First-principles data

At the TASK level, V_N near the interfaces of SiO$_2$ on polar-terminated GaN (depth 5.9 Å in GaN, interface 2 = N-polar (000$\bar{1}$) GaN meeting SiO$_2$, 4 Ga nearest neighbours) (remark: one site in one model; a metastable level in HSE06; not converged with the cell's size; an unsure charge correction; the same calculation in HSE06 missed its lab check) shows a transition level above valence band of GaN (+3/+2) of 0.33 eV.